DFT results

cubic silicon nitride; DFT (r2SCAN) (remark: doubtful: it includes the strain energy of another functional's geometry); energy relative to the I-43d structure 68.03 meV/atom